DFT results

Compound & System & Method & Remark & log10 of the rate per empty site in s⁻¹ for gas-phase reactant at 1 Torr crossing the barrier at 25 °C & log10 of the rate per empty site in s⁻¹ for gas-phase reactant at 1 Torr crossing the barrier at 250 °C & log10 of the rate per empty site in s⁻¹ for gas-phase reactant at 1 Torr crossing the barrier at 600 °C & log10 of the unimolecular rate constant in s⁻¹ at 25 °C, adsorbed state to transition state & log10 of the unimolecular rate constant in s⁻¹ at 250 °C, adsorbed state to transition state \\
\hline
Si(100)-(2×1), with one Cl on each dimer atom & etch step (*Si)2SiCl2 + HCl(g) → (*Si)SiCl3 + *SiH (HCl breaking the Si-Si back bond; once the site has reacted with 1 HCl), 1.18 nm² cell & transition-state theory on HSE06-D3(BJ)//r2SCAN+rVV10 & r2SCAN+rVV10 missed its lab check on barriers; includes the strain of a crowded layer & -25.5 & -13.5 & -7.0 & -20.2 & -7.1 \\